{"formula": "barium strontium cadmium telluride BaSr2CdTe4", "sg": "P2/m, #10", "xc": "rMS-RPBEl", "cell volume per atom [Å^3/atom]": 38.7}